Computed values

The (110) facet of monoclinic N$_5$Sm$_4$Ta (C2/m) was studied in r2SCAN, where its work function equals 2.54 eV.

Within r²SCAN+rVV10, the (113) facet of tetragonal Al$_5$MgSc$_2$ (P4/mmm) is found to have a work function of 4.05 eV.